DFT results

According to HSE06, La incorporated on the Nb sublattice (LaNb) in tetragonal Nb4O5 (P42/nmc) (on 1 of 16 sublattice sites) has a substitution energy of 0.46 eV.
At the r2SCAN+SOC level, P incorporated on the C sublattice (PC) (site 2 of 2) in trigonal Mo2C (P-31m) (on 1 of 9 sublattice sites) shows a density of states within about 0.4 eV of the Fermi level of 0.645 states/eV per atom.
According to HSE06, K incorporated on the Ba sublattice (KBa) in triclinic BaCaCuO3 (P-1) (on 1 of 6 sublattice sites) has a density of states within about 0.4 eV of the Fermi level of 0.080 states/eV per atom.
At the r2SCAN+D3(BJ)-ATM level, hexagonal Sc10Ge3Te3 (P-62m) shows a density of states within about 0.4 eV of the Fermi level of 0.735 states/eV per atom.
At the GGA-PBEsol level, Na incorporated on the Rb sublattice (NaRb) in hexagonal RbCdCO3F (P-6c2) (on 1 of 6 sublattice sites) shows a substitution energy of 0.63 eV.
At the r²SCAN level, the (11-20) surface of V2GaC (P63/mmc) (4.4 Å film) shows a mean distance to the nearest neighbour of 2.098 Å, a distance between the film's outermost nuclei of 2.932 Å and a shortest distance between two atoms of 1.930 Å.
At the PET-OMat-S (machine-learned potential) level, Y3AgPd2Si2Ge (Amm2) shows an energy of formation of -0.84 eV/atom.
At the rev-vdW-DF2 level, Al3BAs4 (Cm) shows an energy of formation of -0.25 eV/atom.
At the PET-MAD-S 1.6 (machine-learned potential) level, monoclinic Y6ZnSe5 (C2/m) shows a volume of 24.5 Å³/atom.
According to PET-OMAD-S (machine-learned potential), tetragonal CuHg2BS4 (I-4) has an energy of formation of -0.29 eV/atom.
According to HSE06, a (001) film of MoIr2 (about 11 Å thick ({0001} on the underlying hexagonal axes), with Rh for the outermost Ir) has a computed band gap of 0.00 eV.
At the r2SCAN+rVV10 level, a freestanding sheet of monoclinic TaMn2S6 (C2/m) (2L) shows a density of states within about 0.2 eV of the Fermi level of 0.374 states/eV per atom, a spin polarisation near the Fermi level of -51.40 % and a largest spin moment on one atom of 2.822 μB.
At the AM05 level, Ni incorporated on the Pt sublattice (NiPt) in A15 Nb3Pt (Pm-3n) (12.5% Ni substitution) (remark: doubtful: the average over energy may be far from the value at the Fermi level itself, and can even change the other way) shows a density of states within about 0.4 eV of the Fermi level of 1.110 states/eV per atom.
According to MACE-MPA-0 (machine-learned potential), the (010) surface of SnSiO4 (Cmmm) (9.7 Å film) has a surface energy of 1.19 J/m2.
At the GGA-PBEsol level, rhombohedral La2MnGaO6 (R-3) shows a density of states within about 0.4 eV of the Fermi level of 0.191 states/eV per atom, a spin polarisation near the Fermi level of 82.85 % and a largest spin moment on one atom of 3.310 μB.
At the TM level, hexagonal VPt3 (P63/mmc) shows a net moment of 0.25 μB/atom. Experiment gives VPt3 (Cu3Au type, Pm-3m) a saturation moment per atom of 0.0253 μB (atomically ordered).
According to rev-vdW-DF2, a sheet of Ge2Sb2Se5 (P-3m1) (1 layer) has an ionization energy of 5.48 eV.
According to r2SCAN+SOC, the (11-20) surface of Mo2CSi (P-6m2) (7.4 Å film) has a computed band gap of 0.00 eV.
According to PBEsol+D3(BJ), the orthorhombic ordered Mg0.5Zn0.5S (001) surface (Pnma) (13.7 Å thick) has an ionization energy of 5.74 eV.
At the HSE06 level, 1T-TaS2 (P-3m1) shows a density of states within about 0.4 eV of the Fermi level of 0.394 states/eV per atom.
At the GGA-PBEsol level, the (001) surface of YIr4Ga6 (I-42m) (13.8 Å film) shows a surface energy of 1.75 J/m2.
According to MACE-MPA-0 (machine-learned potential), tetragonal Sc2FeRuCo4C2 (I4/mmm) has an energy of formation of -0.27 eV/atom.
At the r²SCAN level, In substituting for Cr in CrIr3 (Pm-3m) (1 in 8) shows a density of states within about 0.4 eV of the Fermi level of 0.720 states/eV per atom, a spin polarisation near the Fermi level of 27.63 %, a net spin moment of the cell of 8.83 μB and a largest spin moment on one atom of 2.525 μB.
At the rVV10 level, a freestanding sheet of rhombohedral TeSe2 (R-3m) (1 ML) shows a cleavage energy of 0.40 J/m2.